Calculated properties

tetragonal O6RuSr2Ti (space group No. 123) (ε_biax = +3.6% in the (100) plane) was studied in PBEsol, where its magnetic moment equals 0.05 μB/atom. rhombohedral SSeTi (space group No. 160) was studied in LDA, where its average volume per atom equals 19.4 A^3/atom.